Simulation summary

| formula | space group | theory | result |
|---|---|---|---|
| Hf2NPt | Cmcm | r2SCAN | average Hf Bader charge 1.75 e; average Pt Bader charge -1.50 e; average N Bader charge -2.00 e |
| AsBaIn | Pnma | r2SCAN+rVV10 | average Ba Bader charge 1.31 e; average In Bader charge 0.08 e; average As Bader charge -1.39 e |
| InMg2Pt | P4/mmm | r2SCAN | average Mg Bader charge 1.58 e; average Pt Bader charge -2.16 e; average In Bader charge -0.99 e |
| SbTa3 | Pm-3n | r2SCAN | average Ta Bader charge 0.36 e; average Sb Bader charge -1.07 e |
| F5K3NpO2 | I41/a | r2SCAN+U | average K Bader charge 0.90 e; average Np Bader charge 3.04 e; average O Bader charge -0.92 e; average F Bader charge -0.78 e |
| PuRb2SbTe4 | P2/m | r2SCAN+rVV10 | average Rb Bader charge 0.77 e; average Pu Bader charge 1.61 e; average Sb Bader charge 0.75 e; average Te Bader charge -0.98 e |
| Hf6P2S | C2/m | r2SCAN | average Hf Bader charge 0.94 e; average P Bader charge -1.98 e; average S Bader charge -1.69 e |
| MnNi9Sn2 | P4/mmm | r2SCAN | average Mn Bader charge 0.69 e; average Ni Bader charge -0.20 e; average Sn Bader charge 0.56 e |
| K3N6NpPa2 | C2/m | r2SCAN | average K Bader charge 0.77 e; average Pa Bader charge 2.51 e; average Np Bader charge 2.23 e; average N Bader charge -1.59 e |
| HoHP4O12 | P21/c | r2SCAN | average Ho Bader charge 2.37 e; average H Bader charge 0.67 e; average P Bader charge 3.89 e; average O Bader charge -1.55 e |
| KCmCl4 | P-1 | r2SCAN+rVV10 | average K Bader charge 0.87 e; average QTAIM charge on Cm 2.07 e; average Cl Bader charge -0.73 e |
| Co8Y3Zr | R3m | r2SCAN | average Y Bader charge 1.45 e; average Zr Bader charge 1.36 e; average Co Bader charge -0.71 e |